First-principles data

r2SCAN on HSE06 geometries predicts that a defect pair of a W substitutional on Hf and a Ga substitutional on Hf (WHf–GaHf) in HZO (Pc) (polar orthorhombic phase, Hf and Zr in alternate (001) planes, charge -2, spin 3/2, about C1 symmetry, nucleus: Zr with 7 O at 2.04 to 2.25 Å, 3.43 Å from the atom with the most spin) (remark: hardly checked against measurements for such a metal; the isotropic part is numerically unsure by about 3 MHz; the isotropic part lacks core polarization; in a test radical the isotropic part was over 25% off the all-electron value) has an isotropic hyperfine parameter a for zirconium-91 of -4.87 MHz. r2SCAN ΔSCF on r2SCAN+rVV10 geometries gives a surface Si atom (bonded to 3 Si, and to O of the adsorbate; 0.2 Å above the adsorbate-free surface's top heavy atom) beside reacted RuO4 (split into HO3Ru (with H from the slab, on Si) and O (on Si)) on Si(110), with one H on each top Si atom (coverage 0.80 per nm²) (remark: its lab check passed, but had no case like this; other products may be lower) an E$_{B}$(Si 2p3/2) (adsorbate-free surface E$_{vac}$ = 0, calibrated to one experimental line) of 104.63 eV, a silicon 2p3/2 core-electron binding energy shift (ΔCEBE) from the same level in the substrate of 0.74 eV, an initial-state contribution to the substrate-referenced silicon 2p3/2 binding-energy shift of 0.37 eV and a final-state term of ΔE$_{B}$(Si 2p3/2) relative to the substrate peak of 0.37 eV. r2SCAN meta-GGA predicts that a near-interface C_Si defect in SiO$_{2}$/4H-SiC(11$\bar{2}$0) (2.1 Å deep in the a-SiO$_{2}$ layer measured from interface 2, bonded to 4 O) (remark: one site in one model; includes a wider rearrangement of the stack; its rebonding leaves an atom further out short of a bond; involves a charge that breaks a bond of the interface's own; not converged with the cell's size; its depth differs with its charge; the same calculation in HSE06 missed its lab check) has a thermodynamic transition level ε(-1/-2) relative to the 4H-SiC valence band maximum of 1.83 eV. r2SCAN meta-GGA predicts that a Hf substitutional on Ge (HfGe) in α-quartz germania (charge 0, atom: O with 1 Ge at 1.73 Å and 1 Hf at 1.94 Å, 1.9 Å from the defect) has a ground-state partial charge on oxygen from Bader analysis of -1.25 e and a change in O Bader charge relative to the perfect crystal of 0.01 e. HSE06 hybrid DFT gives O_i near the a-HfO$_{2}$/a-InGaZn$_{4}$O$_{7}$ interface (on the a-HfO$_{2}$ side, 0.1 Å from interface 2, bonds: 1 O at charge +2, 2 Hf and 1 In at charge -2) (remark: one site in one model; the glass itself may hold the carrier; this method missed its lab check; includes rebonding) an E − E$_{V}$ of amorphous InGaZn$_{4}$O$_{7}$ for the vertical +2 → +1 transition of 2.94 eV, a lattice relaxation energy following the vertical +2 → +1 transition of 1.99 eV and a mass-weighted structural difference between the equilibrium geometries in charge states +2 and +1 of 6.7 amu^½ Å. ωB97X-D3(BJ) gives an intermediate of the gas-phase ligand exchange RhF6 + Zn(C2H5)2 → Rh(C2H5)F5 + Zn(C2H5)F (quartet, whose only reacting bonds are the old Zn-C and the new Zn-F) a r_Zn–F (bond formed during the reaction) of 1.80 Å and a Zn-F MBO (bond formed on reaction) of 0.81. DD-r2SCAN gives a native C interstitial (C$_{i}$) in β-silicon carbide (μ$_{tot}$(q = +1) = 1 μB, μ$_{tot}$(q = 0) = 2 μB) (remark: a lower electronic state was found; the spin is unsure; from an extrapolated curve; such barriers missed their lab check, and real ones can be far lower) a height of the crossing point above the initial-state minimum in the configuration coordinate diagram, electron capture at q = +1 of 0.04 eV and a classical barrier for hole capture at charge state 0 (configuration-coordinate diagram) of 0.79 eV. transition-state theory with Eckart tunneling on r2SCAN-D4//ωB97X-D3(BJ) gives the gas-phase abstraction Rh(EtCp)(chd) + Br → Rh(cyclo[CH2CHCHCHCHCH])(EtCp) + HBr (chd: 1,3-cyclohexadiene) (remark: not checked against measurements; overstated, as the saddle lies below the reactants) a base-10 logarithm of the limiting high-pressure rate constant k$_{∞}$ in cm³ molecule⁻¹ s⁻¹ at 100 °C of -9.6, a base-10 logarithm of the limiting high-pressure rate constant k$_{∞}$ in cm³ molecule⁻¹ s⁻¹ at 200 °C of -9.5, a base-10 logarithm of the limiting high-pressure rate constant k$_{∞}$ in cm³ molecule⁻¹ s⁻¹ at 300 °C of -9.5 and a base-10 logarithm of the limiting high-pressure rate constant k$_{∞}$ in cm³ molecule⁻¹ s⁻¹ at 400 °C of -9.4. PBE0-D3(BJ)//ωB97X-D3(BJ) predicts that the gas-phase dissociative ionization e⁻ + Zr(NMe2)3(OSiH3) → Zr(NMe2)2(OSiH3)⁺ + NMe2 + 2 e⁻ (remark: not checked against measurements) has a minimum energy thermochemically required for the reaction at 0 K of 9.22 eV. HSE06 on r2SCAN+rVV10 geometries predicts that AbC/BcA-stacked PtSSe over ZrS$_{2}$ (Se, Pt and S planes from the bottom up) (site letters run upward, cations lowercase and anions uppercase, layers constrained to equal in-plane lattice constants) (remark: not checked against measurements) has a computed band gap of 1.08 eV. harmonic transition-state theory on r2SCAN+rVV10//rev-vdW-DF2 predicts that the elementary step Al(CH$_{3}$)$_{2}$Cl* → Al(CH$_{3}$)$_{2}$* + Cl* on the Al/Ni-terminated NiAl(110) surface precovered by 1.2 iPr-amd nm⁻² (1.64 nm² cell, iPr-amd: N,N'-diisopropylacetamidinate) (remark: the same calculation in rev-vdW-DF2 missed its lab check on clean surfaces' barriers; may be too fast, as any rise to the separated fragments isn't counted) has a log10 k$_{fwd}$ (s⁻¹) at 200 °C of 9.1, a log10 k$_{fwd}$ (s⁻¹) at 300 °C of 9.8, a log10 k$_{fwd}$ (s⁻¹) at 400 °C of 10.2 and a log10(reaction probability per collision from the gas) at 300 °C, site blocking by the layer ignored of 0.0. RPBE//rev-vdW-DF2 predicts that the elementary step NH$_{3}$* → NH$_{2}$* + H* on D0₂₃-type ZrAl$_{3}$(110) with Al termination has a forward activation barrier from the adsorbed reactant of 1.10 eV and an E$_{a}$,app (from the gas-phase reactant) of 0.49 eV. LAK ΔSCF on r2SCAN geometries gives a Zn atom (neighbours O at 1.88 and 1.98 Å; H at 1.53 Å; nearest metal Zn at 3.15 Å; 1.53 Å from the defect) at an O vacancy with one H 2.4 Å away (charge -1; as H on metal; the missing O was bonded to 1 Ga and 3 Zn; the metals nearest to the vacant site are Zn at 1.6 Å, Ga at 1.8 Å, Zn at 2.0 Å, Zn at 2.5 Å and Zn at 3.5 Å) in amorphous Ga-Zn oxide (Ga:Zn = 1:2) (remark: not checked against measurements; a learned potential made the glass; metals trap two of the electrons, and in HSE06 such forms are almost never as stable as charge +1; without the cell's charged background, about 0.2 eV higher per unit of positive charge) a Zn 2p binding energy relative to the average for zinc in the defect-free film of 0.16 eV. rev-vdW-DF2 predicts that CH2OH adsorbed on Ir(111) precovered with 3.1 acac per nm² (1.61 nm² cell, acac: acetylacetonate) (remark: the layer has a lower arrangement that the search missed; the search may have missed a lower arrangement of the layer) has a sum of net atomic Bader charges over the adsorbate of -0.09 e, an adsorption-induced work function change of 0.20 eV and a highest harmonic wavenumber of the adsorbate of 3373 cm^-1. HSE06 on r2SCAN geometries predicts that an In atom (bonded to 5 O at 2.04 to 2.27 Å) in amorphous In-Ga-Zn-O (In:Ga:Zn = 3:2:1) (quenched structure 7, no defects) (remark: such values missed their lab check, which had only other elements; a learned potential made the glass) has a ¹¹⁵In quadrupole coupling C_Q (eQV_zz/h) of -264 MHz. ωB97M-V/SMD//B3LYP-D4 gives the second transition state in the aqueous cleavage of the Si-O bond of SiF-O at a corner of the cube Si8O12, whose other corners bear H (a cluster model of SiO2) by HF with H3O⁺ (3 further explicit waters, etchant at 1 mol/L, its parts already together, associative path; at this point: Si-O breaks and H transfer) a Si–O(leaving group) Wiberg bond index of 0.42, an IAO charge on the central Si atom of 1.98 e and a net atomic charge of the leaving O from IAO population analysis of -0.91 e. DD-r2SCAN gives a defect pair of a Si vacancy and a B substitutional on Si (VSi–BSi) in zinc-blende SiGe (F$\bar{4}$3m) (atomically ordered alloy, net magnetization 1 μB/cell (q = -2), 0 μB/cell (q = -3)) (remark: the spin is unsure; the same atoms are lower as another defect; the pair isn't bound at some charges) a generalised configuration coordinate offset ΔQ between the -2 and -3 charge states of 3.71 amu^½ Å and a maximum ionic displacement between the -2 and -3 charge states of 0.22 Å. PBEsol on r2SCAN geometries predicts that Ta migration by the vacancy mechanism in Mo2C (Pbcn) (on Mo's site, paired with a vacancy of Mo, axes a < c < b) (remark: the same calculation in r2SCAN missed its lab check) has an extrinsic diffusion activation energy (fixed vacancy concentration) of 2.74 eV. rev-vdW-DF2 gives NiCp2 adsorbed on Ni/Si-terminated NiSi(111) precovered with 7.8 Ni per nm² (1.54 nm² cell) (remark: this method missed its lab check on clean surfaces; an adsorbate's ring lies on the surface, and has nearly left its metal) an adsorption energy, with more negative values meaning stronger binding of -3.33 eV. r2SCAN+rVV10 on r2SCAN geometries predicts that the recoil ejection of HfF from the surface of fluorinated m-HfO$_{2}$(001) with a bridging-F coverage of 7.6 nm⁻², subsequently modified by exchanging O for 2 F at 0.9 nm⁻² (kick away from the surface along its normal, on HfF as a whole incl. bridging ligands, 5 Hf-O, 1 Hf-F and 1 F-Hf anchoring bonds, Hf 2.23 Å below the topmost atom, 1.06 nm² cell, 0 K) (remark: not checked against measurements) has an unrelaxed removal energy of neutral HfF (all atoms fixed) of 22.20 eV. r2SCAN+rVV10//rev-vdW-DF2 predicts that the reaction cyclo[CH2CH2CH2CH2CH2CH2CH2CH]* → cyclo[CH2CH2CH2CH2CH2CH2CHCH]* + H* on Pt(111) (remark: the same calculation in rev-vdW-DF2 missed its lab check) has a forward activation barrier from the adsorbed reactant of 0.51 eV. HISS predicts that a defect pair of a vacancy and a substitutional Sn impurity (VC–SnC) in carbon (Fd$\bar{3}$m) (μ$_{tot}$(q = -1) = 1 μB, μ$_{tot}$(q = -2) = 0 μB) (remark: such values missed their lab check) has an energy released on relaxing charge state -1 from the equilibrium geometry of charge state -2 to its own of 0.04 eV, a Huang-Rhys parameter for charge state -1, from the relaxed geometry of charge state -2 of 0.41, an effective phonon energy at charge -1, -1/-2 configuration coordinate of 101 meV, an energy released on relaxing charge state -2 from the equilibrium geometry of charge state -1 to its own of 0.04 eV, a Huang-Rhys parameter for charge state -2, from the relaxed geometry of charge state -1 of 0.42 and an effective phonon energy at charge -2, -1/-2 configuration coordinate of 103 meV. DFT-LDA gives zinc blende ZnO with Ga on 4.17% of the cation sites and compensating vacancies on 2.08% of the cation sites (stress-free, one quasi-random Zn45Ga2O48 cell) an a of 4.489 Å. r2SCAN (VASP) predicts that Li interstitial at the (111) intrinsic stacking fault in indium antimonide (F$\bar{4}$3m) (net charge +1, measured from its minimum-energy bulk position on whichever side of the polar fault is lower in energy) (remark: not checked against measurements; uncertain by about 0.005 eV from the potential step across the fault) has a site energy E$_{site}$ for a position adjacent to 3 Sb and offset 1.6 Å from the middle of the fault toward the anion-polar face of 0.091 eV, a relative energy of the site coordinated by 3 Sb and 3 In atoms, 2.1 Å from the fault centre towards the cation-terminated face of 0.095 eV, a relative energy of the site coordinated by 3 Sb and 3 In atoms, 3.8 Å from the fault centre towards the cation-terminated face of 0.302 eV, a relative energy of the site coordinated by 4 In and 6 Sb atoms, 5.2 Å from the fault centre towards the cation-terminated face of 0.152 eV, a site energy E$_{site}$ for a position adjacent to 4 Sb and offset 5.2 Å from the middle of the fault toward the anion-polar face of -0.006 eV and a relative energy of the site coordinated by 3 Sb and 3 In atoms, 5.7 Å from the fault centre towards the cation-terminated face of 0.304 eV. r2SCAN on HSE06 geometries predicts that a Tc substitutional on In (TcIn) in c-indium(III) oxide (charge +1, spin 3/2, on the In site with 6 O at a mean 2.18 Å, about S6 symmetry, nucleus: O with 4 In at 2.15 to 2.20 Å, 4.51 Å from the atom with the most spin, mean of 6 alike) (remark: in a test radical the isotropic part was over 25% off the all-electron value) has a ¹⁷O A$_{iso}$ of -0.43 MHz and an anisotropic part b of the ¹⁷O hyperfine interaction (A∥ = a$_{iso}$ + 2b) of -0.13 MHz. RPBE predicts that a lone Cr ad-atom on Al(110) (remark: the same calculation in r2SCAN+rVV10 missed its lab check on barriers; the adatom is metastable, as it's lower once it enters or rearranges the surface) has a lowest-barrier direction's hop activation energy of 0.465 eV, an E$_{d}$ (hopping, second easiest direction) of 1.160 eV and an exchange-mechanism migration barrier of the adatom at the surface of 0.268 eV. HSE06 (partly with r2SCAN force constants) + T-matrix and Boltzmann transport gives Co on Zn's site in wurtzite ZnO (P63mc) (charge +1, 4 unpaired electrons, no free-carrier scattering, 1e20 defects/cm³, 300 K, relaxation-time approximation) (remark: the same calculation in r2SCAN missed its lab check on dopants that give free carriers; the defect's scattering is probably a little low; leaves out scattering by the defect's spin or reorientation; the change in the bonds probably reaches beyond the atoms calculated) a 50% accumulation frequency of the lattice thermal conductivity of 2.0 THz and a phonon mean free path (MFP) at which cumulative κ reaches 50% of the total of 180 nm. rev-vdW-DF2 gives Co(CO)$_{2}$* dissociation to Co(CO)* and CO* on Al–Co-terminated CoAl(110) with an adlayer of 13.2 Al atoms nm⁻² (supercell area of 0.91 nm²) (remark: this method puts whole depositions too far uphill) a reaction energy at infinite separation of the adsorbed species of -0.44 eV. r2SCAN meta-GGA gives an O atom (bonded to 1 Ga and 3 Zn; 2.58 Å from the defect) at interstitial H (charge -1; as H on metal; nearest metals Zn at 1.7 Å, Zn at 1.7 Å, Ga at 2.6 Å, Ga at 3.0 Å and Zn at 3.6 Å) in amorphous In-Ga-Zn-O (In:Ga:Zn = 1:3:2) (remark: not checked against measurements; a learned potential made the glass; usually not the lowest form at this charge; without the cell's charged background, about 0.2 eV higher per unit of positive charge; with the core hole its sign may differ) an initial-state contribution to the O 1s binding energy shift from the average over O atoms in the defect-free film of 0.16 eV and an initial-state O 1s core-level binding energy shift relative to the same atom in the defect-free structure of 0.15 eV. RPBE//rev-vdW-DF2 predicts that CF$_{2}$* on Rh(100) (remark: the same calculation in rev-vdW-DF2 missed its lab check) has a formation energy relative to HF(g), CH$_{4}$(g) and H$_{2}$(g) of 2.39 eV. DFT (PBEsol) gives non-centrosymmetric orthorhombic Pca21 HfO$_{2}$ with S on 3.12% of the anion positions (unstrained Hf$_{32}$O$_{62}$S$_{2}$ supercell) (remark: not checked against measurements) an a of 5.259 Å, a unit-cell parameter b of 5.054 Å and a c-axis lattice constant of 5.054 Å. HSE06 on r2SCAN geometries predicts that an O atom (bonded to 4 In; 3.98 Å from the defect) at an O vacancy (charge +2; the missing O was bonded to 3 In and 1 Zn; nearest metals Zn at 2.0 Å, In at 2.4 Å, In at 2.5 Å, In at 2.6 Å and In at 3.3 Å) in indium zinc oxide (amorphous, 2 In per 1 Zn) (remark: such values missed their lab check; a learned potential made the glass) has a ¹⁷O quadrupolar coupling constant C_Q of -2.01 MHz.